gas-phase dissociation Mo(NtBu)2Me2⁺ → Mo(NtBu)Me2 + NtBu⁺ (rearranged)
functional: ωB97M-V//ωB97X-D3(BJ)
remark: not checked against measurements; the double hybrid and the other functionals disagree
ΔE$_{diss}$(0 K): 3.21 eV

surface reaction between RhCl(PF₃)₂* and Zn(C₂H₅)* giving Rh(PF₃)₂* and Zn(C₂H₅)Cl* on rhodium (111)
functional: r2SCAN+rVV10//rev-vdW-DF2
remark: the same calculation in rev-vdW-DF2 missed its lab check; only an estimate, as no saddle converged; the slab's lower magnetic state isn't used; a reactant or product has no intact minimum
activation barrier from reactants adsorbed at infinite separation: 0.58 eV

bare Si(100) p(2×2) surface with tilted dimers, B atom (in BF2; bonded to 2 F, and to Si of the surface) of reacted BF3 (split into BF2 (on Si) and F (on Si)), coverage 0.85 per nm²
functional: HSE06 ΔSCF on r2SCAN+rVV10 geometries
remark: not checked against measurements; other products may be lower; less sure, as electrons probably drifted into a level that the hole pulls down
B 1s chemical shift referenced to the boron atom bonded to 3 F in the free BF$_{3}$ molecule: -5.43 eV

gas-phase reaction SiCl3(CH2CH2CH3) + Si(OH)(OSiH3)3 → Si(OSiH3)3(OSiCl2(CH2CH2CH3)) + HCl, second reactant: a molecular model of a lone silanol; surface modeled: silica
functional: ωB97X-D3(BJ)
entropy of activation at 298 K and 1 bar (singlet pathway, from separated reactants): -237.5 J/(mol K)
ZPE contribution to ΔH‡ relative to the separated reactants on the singlet surface: 2.7 kJ/mol